Computed values

Crystal & Symmetry & Functional & Cell volume per atom [Å³/atom] \\
\hline
tetragonal Ni$_2$CuZn & P4/mmm & r²SCAN & 11 \\
Sr2Rh3CuP4 & P-4m2 & r²SCAN & 18 \\
trigonal TaAl$_3$B$_5$ & P-3m1 & PBE & 10 \\
LiVO2F2 & P21/c & r²SCAN & 10 \\
tetragonal Mn$_8$Ir$_2$Pt$_7$Ga$_2$ & I4mm & r²SCAN & 15 \\
V2Fe5 & P6/mmm & r²SCAN & 13 \\
tetragonal BaSr$_6$Pd & I4/m & r²SCAN & 49 \\
hexagonal CaZnGe & P6$_3$/mmc & r²SCAN & 22 \\